Calculated properties

HfLi<sub>6</sub>N<sub>6</sub>Ti<sub>2</sub> [P-3] | DFT-r2SCAN | electric field gradient V<sub>zz</sub> at Li: -0.088 ×10²¹ V/m² | EFG asymmetry (Li): 0.98 | magnitude of the Li quadrupole coupling constant: 0.085 MHz | highest ν<sub>NQR</sub>(Li): 0.049 MHz | electric field gradient V<sub>zz</sub> at Hf: 5.87 ×10²¹ V/m² | EFG asymmetry (Hf): 0.00
NiPt<sub>6</sub>Si<sub>2</sub> [C2/m] | DFT-r2SCAN | electric field gradient V<sub>zz</sub> at Ni: -3.97 ×10²¹ V/m² | EFG asymmetry (Ni): 0.31 | magnitude of the Ni quadrupole coupling constant: 15.5 MHz | highest ν<sub>NQR</sub>(Ni): 7.89 MHz | electric field gradient V<sub>zz</sub> at Si: 1.22 ×10²¹ V/m² | EFG asymmetry (Si): 0.89
Co<sub>13</sub>La<sub>6</sub>Sn [I4/mcm] | DFT-r2SCAN | electric field gradient V<sub>zz</sub> at Sn: -1.02 ×10²¹ V/m² | EFG asymmetry (Sn): 0.00
ClIS<sub>2</sub>Sc<sub>2</sub> [Pmm2] | r2SCAN+rVV10 | electric field gradient V<sub>zz</sub> at I: -15.9 ×10²¹ V/m² | EFG asymmetry (I): 0.27 | magnitude of the I quadrupole coupling constant: 264 MHz | highest ν<sub>NQR</sub>(I): 78.0 MHz | electric field gradient V<sub>zz</sub> at Cl: -4.81 ×10²¹ V/m² | EFG asymmetry (Cl): 0.88
MgCuSi [Imm2] | DFT-r2SCAN | electric field gradient V<sub>zz</sub> at Cu: 4.71 ×10²¹ V/m² | EFG asymmetry (Cu): 0.02 | magnitude of the Cu quadrupole coupling constant: 25.1 MHz | highest ν<sub>NQR</sub>(Cu): 12.5 MHz | electric field gradient V<sub>zz</sub> at Si: 3.72 ×10²¹ V/m² | EFG asymmetry (Si): 0.03
hafnium(III) iodide [P6<sub>3</sub>/mcm] | r2SCAN+rVV10 | electric field gradient V<sub>zz</sub> at Hf: -23.9 ×10²¹ V/m² | EFG asymmetry (Hf): 0.00 | magnitude of the Hf quadrupole coupling constant: 1950 MHz | highest ν<sub>NQR</sub>(Hf): 418 MHz | electric field gradient V<sub>zz</sub> at I: -19.4 ×10²¹ V/m² | EFG asymmetry (I): 0.90
Al<sub>2</sub>B<sub>2</sub>Sc<sub>3</sub> [Cmmm] | DFT-r2SCAN | electric field gradient V<sub>zz</sub> at Al: 0.41 ×10²¹ V/m² | EFG asymmetry (Al): 0.49 | magnitude of the Al quadrupole coupling constant: 1.46 MHz | highest ν<sub>NQR</sub>(Al): 0.419 MHz | electric field gradient V<sub>zz</sub> at B: 0.59 ×10²¹ V/m² | EFG asymmetry (B): 0.19
Cs<sub>3</sub>I<sub>6</sub>K<sub>2</sub>Rb [C2/m] | r2SCAN+rVV10 | electric field gradient V<sub>zz</sub> at Rb: 1.09 ×10²¹ V/m² | EFG asymmetry (Rb): 0.36 | magnitude of the Rb quadrupole coupling constant: 3.53 MHz | highest ν<sub>NQR</sub>(Rb): 1.80 MHz | electric field gradient V<sub>zz</sub> at K: 0.32 ×10²¹ V/m² | EFG asymmetry (K): 0.06
Pd<sub>6</sub>ScY<sub>5</sub> [Immm] | DFT-r2SCAN | electric field gradient V<sub>zz</sub> at Sc: -0.42 ×10²¹ V/m² | EFG asymmetry (Sc): 0.65 | magnitude of the Sc quadrupole coupling constant: 2.21 MHz | highest ν<sub>NQR</sub>(Sc): 0.452 MHz
GeMoO<sub>4</sub> [I4<sub>1</sub>md] | r2SCAN+U | electric field gradient V<sub>zz</sub> at Ge: 3.37 ×10²¹ V/m² | EFG asymmetry (Ge): 0.78 | magnitude of the Ge quadrupole coupling constant: 16.0 MHz | highest ν<sub>NQR</sub>(Ge): 2.52 MHz | electric field gradient V<sub>zz</sub> at Mo: 17.9 ×10²¹ V/m² | EFG asymmetry (Mo): 0.72
zinc tetracyanidoborate [P-3m1] | r2SCAN+rVV10 | electric field gradient V<sub>zz</sub> at Zn: -0.48 ×10²¹ V/m² | EFG asymmetry (Zn): 0.00 | magnitude of the Zn quadrupole coupling constant: 1.42 MHz | highest ν<sub>NQR</sub>(Zn): 0.427 MHz | electric field gradient V<sub>zz</sub> at B: -0.175 ×10²¹ V/m² | EFG asymmetry (B): 0.00
C<sub>8</sub>H<sub>23</sub>Cl<sub>2</sub>N<sub>3</sub>V [Cc] | r2SCAN+rVV10 | electric field gradient V<sub>zz</sub> at V: 5.52 ×10²¹ V/m² | EFG asymmetry (V): 0.84 | magnitude of the V quadrupole coupling constant: 6.94 MHz | highest ν<sub>NQR</sub>(V): 1.37 MHz